First-principles data

AuIn, (001) film, thickness ≈ 13 Å, Pd substituted for the outermost In
functional: HISS+SOC
remark: doubtful
electronic DOS in a window of about ±0.2 eV centered on the Fermi energy: 0.224 states/eV per atom

Nb₅Mo₄Ru(110) surface in #123, 9.0 Å thick film
functional: r²SCAN+SOC
electronic DOS in a window of about ±0.2 eV centered on the Fermi energy: 0.788 states/eV per atom

PuRh₃(111) surface in #221, 4.5 Å thick film
functional: DFT-r2SCAN
electronic DOS in a window of about ±0.2 eV centered on the Fermi energy: 2.559 states/eV per atom

Cu3InSe4 in I-42m, (100) surface, 14.0 Å film
functional: HISS
electronic DOS in a window of about ±0.2 eV centered on the Fermi energy: 0.454 states/eV per atom

Co3B in Pnma, (100) surface, 5.1 Å film
functional: DFT-HSE06
electronic DOS in a window of about ±0.2 eV centered on the Fermi energy: 0.207 states/eV per atom
spin polarization near the Fermi level: -11.92 %
maximum local spin moment: 2.168 Bohr magnetons

Y₃PtPd₂Sn₃(10-10) surface in #189, 12.9 Å thick film
functional: DFT-PBEsol
electronic DOS in a window of about ±0.2 eV centered on the Fermi energy: 0.577 states/eV per atom

Ca₂LaN₂(11-20) surface in #166, 5.5 Å thick film
functional: DFT-PBEsol
electronic DOS in a window of about ±0.2 eV centered on the Fermi energy: 0.329 states/eV per atom

Ta₅W₄(110) surface in #139, 20.5 Å thick film
functional: DFT-HSE06
electronic DOS in a window of about ±0.2 eV centered on the Fermi energy: 0.649 states/eV per atom

BaCaGa(101) surface in #129, 4.3 Å thick film
functional: vdW-DF3-opt2
electronic DOS in a window of about ±0.2 eV centered on the Fermi energy: 1.558 states/eV per atom

Ti₅Cu(100) surface in #65, 4.0 Å thick film
functional: HSE12
electronic DOS in a window of about ±0.2 eV centered on the Fermi energy: 0.558 states/eV per atom

Mg2Au4AgAl in R-3m
functional: DFT-r2SCAN
electronic DOS in a window of about ±0.2 eV centered on the Fermi energy: 0.248 states/eV per atom

NpAs(001) surface in #225, 11.4 Å thick film
functional: optPBE-vdW
electronic DOS in a window of about ±0.2 eV centered on the Fermi energy: 2.644 states/eV per atom
spin polarization near the Fermi level: 91.99 %
maximum local spin moment: 3.782 Bohr magnetons

NiSi2 in Fm-3m
functional: DFT-PBEsol
electronic DOS in a window of about ±0.2 eV centered on the Fermi energy: 0.298 states/eV per atom
mean carrier speed at the Fermi energy: 6.563 10⁵ m/s

VWFe₂, (110) film, thickness ≈ 8 Å, Ru substituted for the outermost Fe
functional: WC
electronic DOS in a window of about ±0.2 eV centered on the Fermi energy: 0.799 states/eV per atom

MoRu₂Al(110) surface in #123, 6.3 Å thick film
functional: DFT-HSE06
electronic DOS in a window of about ±0.2 eV centered on the Fermi energy: 0.589 states/eV per atom

Hf3RhCo2Al3, (10-10) film, about 12 Å thick (on the ordered crystal's own axes)
functional: DFT-PBEsol
electronic DOS in a window of about ±0.2 eV centered on the Fermi energy: 0.756 states/eV per atom